First-principles data

Crystal & Symmetry & Case & Theory & Remark & Result \\
\hline
low-density amorphous structure of InGaZnO$_{4}$ at 4.75 grams per cubic centimetre & - & metal atom (of those within 4 Å) whose 1s level changes most at interstitial H (charge +1) & LAK ΔSCF on r2SCAN geometries & not checked against measurements; a learned potential made the glass; without the cell's charged background, about 0.2 eV higher per unit of positive charge; some sites include a lasting rearrangement of the glass & In 3d core-level shift (CLS) averaged over the 7 sites with 5 O as bonded neighbours and referenced to the mean In binding energy in the defect-free film 0.39 eV; In 3d core-level shift (CLS) averaged over the 3 sites with 6 O as bonded neighbours and referenced to the mean In binding energy in the defect-free film 0.40 eV \\
perovskite-type BaTiO$_{3}$ in which tin replaces 5 of the titanium atoms in 8 formula units & - & one quasi-random cell, stress-free, space group Amm2, pseudocubic axes a ≤ b ≤ c & GGA-PBEsol & the same calculation in r2SCAN+rVV10 missed its lab check & soft-mode frequency along the a axis 128 cm⁻¹; frequency of the soft mode polarized along b 125 cm⁻¹; frequency of the soft mode polarized along c 125 cm⁻¹; fraction of the a-axis ionic permittivity due to the soft mode 0.13; soft-mode fraction of the ionic dielectric tensor component ε$_{ion}$,bb 0.10; soft-mode dielectric strength normalised to the sum over all polar phonons (E ∥ c) 0.10 \\
polar orthorhombic (Pca21) Hf0.5Zr0.5O2 with Y on 3.12% of the cation sites, Sc on 3.12% of the cation sites and compensating vacancies on 1.56% of the O sites & - & stress-free, one quasi-random Hf15Zr15YScO63 cell, uniform polarization reversal through the tetragonal structure & HSE06 on r2SCAN+rVV10 geometries & - & computed band gap E$_{g}$ (at the transition state) 5.4 eV \\
HfO$_{2}$ (polar orthorhombic, No. 29) doped with V on 3.12% of cation sites and N on 1.56% of anion sites & - & zero stress, one Hf$_{31}$VO$_{63}$N special quasirandom structure (SQS) & GGA-PBEsol & not checked against measurements & B$_{H}$ 191 GPa; Hill-averaged shear modulus 105 GPa \\
elementary step SiHCH$_{3}$* + * → CH$_{3}$* + SiH* on Si-terminated CoSi$_{2}$(111) & - & - & rev-vdW-DF2 & this method missed its lab check & forward barrier E$_{a}$,fwd, referenced to the adsorbed reactant 1.34 eV \\
NiHf$_{4}$P & P4/mcc & structure optimized with r2SCAN & r2SCAN + Boltzmann transport with a constant mean free path & this method missed its lab check; the bands' parts of the mean Hall coefficient nearly cancel, so unequal scattering could change even its sign & effective carrier density derived from the magnitude of the averaged Hall coefficient at 295 K 3.54 ×10²² cm⁻³; Hall mobility at 295 K normalized to a 1 nm mean free path 0.989 cm² V⁻¹ s⁻¹ \\
amorphous oxide with a metal composition of In:Ga:Zn = 2:3:1 & - & O atom (bonded to 3 Ga; 2.50 Å from the defect) at an O vacancy (charge +2; the missing O was bonded to 1 In and 2 Ga; nearest metals Ga at 2.2 Å, In at 2.3 Å, Ga at 2.4 Å, Ga at 3.4 Å and Zn at 3.5 Å) & r²SCAN & not checked against measurements; a learned potential made the glass; without the cell's charged background, about 0.2 eV higher per unit of positive charge; with the core hole its sign may differ & initial-state contribution to the O 1s binding energy shift from the average over O atoms in the defect-free film 0.04 eV; initial-state O 1s core-level shift (CLS) from the same atom's binding energy in the pristine structure 0.76 eV \\
NH$_{3}$ on an unpassivated rutile GeO$_{2}$(110) surface & - & undissociated, 0.93 molecules/nm² & r2SCAN+rVV10 & - & deformation energy of the surface 0.48 eV; adsorbate deformation energy 0.03 eV; interaction energy of the deformed adsorbate and surface -2.46 eV; non-local van der Waals contribution to the adsorption energy -0.19 eV; ΔZPE of adsorption 0.15 eV; maximum adsorbate vibrational wavenumber (harmonic approximation) 3559 cm⁻¹ \\
CH$_{3}$ on Ni(111) & - & - & r2SCAN+rVV10//rev-vdW-DF2 & the same calculation in rev-vdW-DF2 missed its lab check on binding energies & Gibbs adsorption energy within the harmonic approximation at 200 °C and 10 Pa -0.94 eV; Gibbs adsorption energy within the harmonic approximation at 300 °C and 10 Pa -0.69 eV; Gibbs adsorption energy within the harmonic approximation at 400 °C and 10 Pa -0.45 eV \\
the reaction Al(CH3)2Cl* → Al(CH3)2* + Cl* on Al-terminated θ-CuAl2(001) precovered with 10.9 N per nm² & - & 1.46 nm² cell & RPBE//rev-vdW-DF2 & this method puts whole depositions too far uphill; the surface itself rearranges; may include a further rebuilding of the surface & reaction energy relative to isolated adsorbed species, without coadsorbate interactions 0.80 eV \\
monoclinic HfO2 & P21/c & Cu on Hf's site, net spin 2 μB at charge -1 and 1 μB at charge -2, in a metastable form at charge -2 & r²SCAN & the spin is unsure; the host also self-traps holes; such barriers missed their lab check, and real ones can be far lower & non-radiative hole-capture barrier by Marcus theory, starting from charge state -2 0.15 eV \\
Si–N bond scission by N(CH$_{3}$)$_{4}$⁺/OH⁻ in water for the Si(NH$_{2}$)$_{2}$F-NHSiH$_{3}$ cluster model of silicon nitride & - & 3 additional explicit water molecules, 1 M preassociated etchant, associative pathway & ωB97M-V/C-PCM//B3LYP-D4 & this method missed its lab check & Gibbs free energy of the reactant complex relative to the separated reactants at 25 °C 26.6 kJ/mol; free energy of TS1 (Si–O formation with H transfer) relative to the isolated reactants at 25 °C 41.2 kJ/mol; Gibbs free energy at 25 °C of adduct intermediate Int1 referenced to the infinitely separated reactants -17.7 kJ/mol; Gibbs free energy of the second transition state (H transfer) relative to the separated reactants at 25 °C 27.2 kJ/mol; G$_{rel}$ of intermediate 2 (adduct, 25 °C, reference: reactants at infinite separation) 30.0 kJ/mol; ΔG of the product complex vs. separated reactants (25 °C) -33.0 kJ/mol \\
cation-deficient wurtzite Al$_{0.67}$Sc$_{0.33}$N with 6.25% of cation sites vacant to compensate Ge on 18.8% of cation sites & - & stress-free, one Al$_{20}$Sc$_{16}$Ge$_{9}$N$_{48}$ SQS, homogeneous ferroelectric reversal along the path through the layered-hexagonal nonpolar reference & r²SCAN & not checked against measurements & ferroelectric switching barrier 131.7 meV per formula unit; energy difference between the reversed and initial states at fixed dopant positions 5.6 meV per formula unit; half the switched polarization along c 103.4 μC/cm2 \\
rutile TiO$_{2}$ & - & H replacing O ($\mathrm{H_{O}}$) & r2SCAN with HSE06 band edges + a polaron self-interaction correction & such peaks were too low in GaN; this method missed its lab check on levels & free-to-bound emission peak (radiative hole capture, initial q = 0) 2.59 eV \\
gas-phase reaction SiH2Me2 → SiMe2 + H2 & - & - & ωB97M(2)//PBE0-D3(BJ) & - & ΔH$_{rxn}$ at 298 K 235.1 kJ/mol \\
product adduct in the gas-phase ligand-exchange reaction of WF$_{6}$ with Al(CH$_{3}$)$_{2}$Cl to give WClF$_{5}$ and Al(CH$_{3}$)$_{2}$F & - & spin multiplicity 1 & ωB97X-D3(BJ) & - & d(W–F) for the bond broken by the reaction 2.11 Å; MBO of the W–F bond that breaks in the reaction 0.48; d(Al–Cl) for the bond broken by the reaction 3.63 Å; MBO of the Al–Cl bond that breaks in the reaction 0.00; tungsten–chlorine distance for the bond that the reaction forms 2.25 Å; Mayer bond order of the W–Cl bond formed in the reaction 1.28 \\